Simulation summary

* Si6Sn2CGe3 (space group #42): DFT (r2SCAN) heat of formation 0.28 eV/atom
* AlGaTe2 (space group P4/mmm): hybrid DFT (HSE06) near-Fermi-level density of states (DOS, window half-width ≈ 0.4 eV) 0.340 states/eV per atom, maximum zone-centre phonon frequency ω_max of the modelled cell 148.2 cm-1
* CdAlSiN3 (space group #4), +1.5% biaxial strain parallel to (100): hybrid DFT (HSE06) unit cell dimension a 5.539 Å, cell length b 5.125 Å, cell length c 5.543 Å, crystal density 5.036 g cm⁻³, mean nearest-neighbour distance 1.853 Å, minimum first-shell distance around Al 1.874 Å
* Sn4Ge7Si (space group #156): DFT (r2SCAN) near-Fermi-level density of states (DOS, window half-width ≈ 0.4 eV) 0.136 states/eV per atom
* ordered In0.75Ga0.25Te0.5Se0.25S0.25 (space group #8): rVV10 (remark: without LO-TO splitting) top zone-centre optical mode 260 cm-1
* TiZrTaSe6 (space group P3m1), +1.5% biaxial strain in the (0001) plane: rVV10 lowest q = 0 optical phonon frequency ν_opt (minus sign if imaginary) 21.39 cm-1
* BaNi2Ga2 (space group #12): DFT (PBEsol) mean atomic volume 19.8 A^3/atom
* InB3N4 (space group #215), at 6 GPa: DFT-LDA calculated band gap 3.42 eV
* MgYNO (space group #26): SevenNet-0 (machine-learned potential) modulus of rigidity (Hill average) 40.60 GPa, aggregate Young's modulus Y (VRH) 108.9 GPa, Poisson's ratio (Hill) 0.341, longitudinal sound velocity vl (polycrystalline) 6.488 km s⁻¹, transverse sound velocity vt of the polycrystalline aggregate 3.188 km s⁻¹, θD^el 433.3 K
* lead thiosilicate (space group #40): DFT (PBEsol) bulk modulus B 37 GPa
* Ru2CuAl3 (space group #65): DFT-LDA near-Fermi-level density of states (DOS, window half-width ≈ 0.2 eV) 0.315 states/eV per atom
* ordered InGaS2.5Se0.5 (space group #5): SCAN0 calculated minimum vertical band gap 1.965 eV
* Sn2SiC (space group #156), under uniaxial strain of -1% in the [0001] direction: rSCAN calculated band gap 0.00 eV
* Ga3Al3As2Sb4 (space group P3m1): DFT-LDA heat of formation -0.15 eV/atom
* Cd4Mg2Se5Te (space group #8): PET-OMat-S (machine-learned potential) mean atomic volume 30.0 A^3/atom
* BaW2O6 (space group C2/m): OFR2 heat of formation -2.43 eV/atom
* Al2BP3 (space group #156): PBE0 calculated band gap 2.47 eV
* Ir5Pt (space group #65), -1% biaxial strain parallel to (001): HSE12s calculated band gap 0.00 eV
* SnSiGe2 (space group R3m), -1.5% biaxial strain in the (0001) plane: hybrid DFT (HSE06) (remark: doubtful) calculated minimum vertical band gap 0.348 eV
* Ga4AlBP6 (space group #156): GFN1-xTB (tight binding) mean atomic volume 20.6 A^3/atom
* Ba2HgO3 (space group #166): DSH calculated minimum vertical band gap 4.633 eV
* MgTa2C (space group R3m): r²SCAN-L (remark: doubtful: it includes the strain energy of another functional's geometry) heat of formation -0.33 eV/atom
* ZrTiSnS6 (space group #8): HSE06+D3(BJ) calculated band gap 1.06 eV
* Na2GeBr4 (space group Cmmm), on the lattice of Na2SnBr4: hybrid DFT (HSE06) calculated band gap 3.40 eV